formula, symmetry, case, theory, remark, result
Ti2GeO6, C2, -, DFT-PBE, -, cell volume per atom 17.6 Å^3/atom
Ag2NbAsO6, R32, -, DFT-PBEsol, doubtful: the cell and its end members may not have kept one structure, AgAsO3–AgNbO3 mixing energy (R-3c endmembers as reference) 28.39 meV per atom
Sc2GaAlS6, R3, "V_{Sc}× (site 2 of 2), simulation box of 30 atoms", DFT-r2SCAN, "doubtful: the moment doesn't fit the electron count, so bands are partly filled on this k-mesh", total spin moment per cell 2.416 μB; largest atomic spin magnetic moment 0.257 μB
SrCaTiSnO6, Pmmm, -, rSCAN, doubtful: it includes the strain energy of another functional's geometry, Sr2TiSnO6–Ca2TiSnO6 mixing energy (P4/mmm endmembers as reference) 1.159 meV per atom